Computed values

In2AlN3 in P3m1
functional: DFT (PBEsol)
electron band mass: 0.06 m_e

ordered Ge0.5Si0.5O2 in C2, at p = 3 GPa
functional: DFT (PBE)
electron band mass: 0.56 m_e

GaAl3As3Sb in Cm, sheared by +4.5% between the [001] and [010] axes
functional: DFT-LDA
electron band mass: 0.31 m_e

hexagonal H4NF
functional: PBEsol+D3
electron band mass: 0.62 m_e